Q: What does PBEsol give for InAl5P6 [C222, orthorhombic]?
A: The hole effective mass (harmonic mean over directions) is 0.358 m_e.

Q: What does r²SCAN give for Hf2ZrTiO8 [Pm] (+3% uniaxial strain along [001])?
A: The hole effective mass (harmonic mean over directions) is 3.000 m_e.